r²SCAN on HSE06 geometries predicts that the Al$_\text{Ga}$-Zn$_\text{Ga}$ complex in alpha-GaN (charge 0, spin 1/2, about C1 symmetry, nucleus: Ga with 4 N at 1.93 to 1.96 Å, 1.95 Å from the atom with the most spin, the 2nd highest in isotropic coupling's size of 3 such) (remark: the isotropic part lacks core polarization; in a test radical the isotropic part was over 25% off the all-electron value) has a Fermi contact term for ⁶⁹Ga of -74.6 MHz and a ⁶⁹Ga anisotropic hyperfine parameter b (A∥ = a + 2b) of 1.69 MHz.